{"formula": "diamond cubic silicon", "case": "C substitutional paired with a Te substitutional, charge 0", "xc": "r2SCAN meta-GGA", "remark": "such values missed their lab check; one k-point can split like atoms by about 0.3 eV; the frozen core may make Si's shifts 10 to 20% too large", "ΔEB(Si 2p) relative to the perfect crystal (initial state, mean of 3 atoms 2.5 Å from the defect centre) [eV]": 0.19, "initial-state ΔBE(Si 2p) vs. defect-free crystal (single atom at r = 3.4 Å from defect center) [eV]": 0.57, "ΔEB(Si 2p) relative to the perfect crystal (initial state, mean of 2 atoms 3.5 Å from the defect centre) [eV]": 0.54, "ΔEB(Si 2p) relative to the perfect crystal (initial state, mean of 5 atoms 3.8 Å from the defect centre) [eV]": 0.05, "ΔEB(Si 2p) relative to the perfect crystal (initial state, mean of 3 atoms 4.6 Å from the defect centre) [eV]": -0.25}